{"formula": "CsSc9Ir8Pt4Al5Te2", "sg": "P3m1", "xc": "DFT-r2SCAN", "remark": "the magnetic order is undecided", "largest atomic moment [μB]": 0.29, "magnetisation [T]": 0.02, "size of the spin polarisation at Fermi level [%]": 37, "lead of parallel spins over the best other order [meV per magnetic atom]": 0.0}
{"formula": "Lu4Ta12O35S", "sg": "Cm", "xc": "r²SCANh", "calculated band gap [eV]": 2.98}
{"formula": "calcium hafnium zirconium oxide Ca2HfZrO6", "sg": "P21/c", "xc": "DFT-r2SCAN", "static dielectric constant": 33.1}
{"formula": "TaAu2 intermetallic", "sg": "I4/mmm", "xc": "DFT-r2SCAN", "shear modulus [GPa]": 51, "Young's modulus [GPa]": 141}
{"formula": "hafnium titanium nitride HfTiN", "sg": "Pmn21", "xc": "DFT-r2SCAN", "volume [Å³ per atom]": 13.8}
{"formula": "strontium monoxide", "sg": "R3m", "xc": "DFT-r2SCAN", "density [g/cm³]": 5.01, "energy above competing phases [meV/atom]": 27, "cohesive energy [eV/atom]": 5.27, "experimental value": "SrO (Fm-3m): cohesive energy = 5.205 eV per atom; SrO (rock salt, Fm-3m): density = 4.99 g/cm³ (300 K, X-ray density)"}
{"formula": "MnP-type palladium monosilicide", "sg": "Pnma", "xc": "r²SCAN with the RPA's correction", "mean energy of a set of vacancies with the RPA's correction [eV]": 1.00}
{"formula": "LuGa2", "sg": "Imma", "xc": "DFT-r2SCAN", "density [g/cm³]": 9.20, "cohesive energy [eV/atom]": 3.97, "states at Fermi level [per eV per atom]": 0.427}
{"formula": "delafossite AgRhO2", "sg": "R-3m", "xc": "DFT-r2SCAN", "formation energy [eV per atom]": -0.72}
{"formula": "lanthanum gold germanide La4Au3Ge", "sg": "Pmm2", "xc": "DFT-r2SCAN", "shear modulus [GPa]": 18, "Young's modulus [GPa]": 50}
{"formula": "Ta2Te2O11", "sg": "Pnma", "xc": "DFT-HSE06", "calculated least direct gap [eV]": 2.91}
{"formula": "LiHgZn3InS6", "sg": "P1", "xc": "DFT-r2SCAN", "formation energy [eV per atom]": -0.90}